Crystal & System & Theory & Remark & Result \\
\hline
thermal ALD of NiSi on Ni/Si-terminated NiSi(111) from Ni(CH2CHCH2)2, then Si2Cl6, then H2 & doses: 10 Pa for 2 s then 100 Pa for 10 s then 100 Pa for 10 s, with 5 s purges & a mean-field microkinetic model on optB88-vdW//rev-vdW-DF2 (worse than guessing on published processes) & this model missed its lab check; growth from the precursor alone may be false; the model has no sink for the precursor's carbon, so any that stays limits growth; no growth of NiSi, with solid C favoured; that may be false, as this functional puts deposition too far uphill & net Ni gain per ALD cycle at a substrate temperature of 100 °C 0.00 atoms/nm²; net Si gain per ALD cycle at a substrate temperature of 100 °C 0.00 atoms/nm² \\
thermal ALD of NiSi2 on Si-terminated NiSi2(111) from NiCp2, then SiHCl3, then H2 & doses: 10 Pa for 2 s then 100 Pa for 10 s then 100 Pa for 10 s, with 5 s purges & a mean-field microkinetic model on r2SCAN+rVV10//rev-vdW-DF2 (worse than guessing on published processes) & this model missed its lab check; growth from the precursor alone may be false; the model has no sink for the precursor's carbon, so any that stays limits growth; saturation is unsure, as dense layers rebuild the surface; no growth of NiSi2; that may be false, as this functional puts deposition too far uphill; not yet steady & net Ni gain per ALD cycle at a substrate temperature of 100 °C 0.00 atoms/nm²; net Si gain per ALD cycle at a substrate temperature of 100 °C 0.00 atoms/nm²; net Ni gain per ALD cycle at a substrate temperature of 300 °C 0.079 atoms/nm²; net Si gain per ALD cycle at a substrate temperature of 300 °C 0.027 atoms/nm² \\
thermal ALD of Ni2Si on Ni-terminated δ-Ni2Si(100) (axes b < a < c) from Ni(dmap)2, then SiH3N(CH3)2 & doses: 10 Pa for 2 s then 100 Pa for 10 s, with 5 s purges, dmap: 1-dimethylamino-2-propoxide & a mean-field microkinetic model on rev-vdW-DF2 (worse than guessing on published processes) & this model missed its lab check; growth from the precursor alone may be false; the model has no sink for the precursor's carbon, so any that stays limits growth; saturation is unsure, as dense layers rebuild the surface; no growth of Ni2Si, with solid SiO2 favoured; that may be false, as this functional puts deposition too far uphill; not yet steady & net Ni gain per ALD cycle at a substrate temperature of 200 °C 0.014 atoms/nm²; net Si gain per ALD cycle at a substrate temperature of 200 °C 0.029 atoms/nm² \\